Calculations on the reaction Mg* + 2 Cl* + 2 NMe3(g) → Mg vacancy + MgCl2(NMe3)2(g) at a top Mg atom (originally bonded to 5 Cl) on MgCl2(10-14) facet (1.56 nm² cell) with rev-vdW-DF2//r2SCAN+rVV10 (remark: not checked against measurements) yield an overall reaction energy per atom removed of 0.65 eV.

Calculations on the reaction Cd* + 2 F* + Hhfac(g) → Cd vacancy + CdF(hfac)(g) + HF(g) at a top Cd atom (originally bonded to 7 F) on CdF2(111) (1.50 nm² cell) with rev-vdW-DF2//r2SCAN+rVV10 (remark: r2SCAN+rVV10 missed its lab check on which materials etch) yield an overall reaction energy per atom removed of 3.48 eV.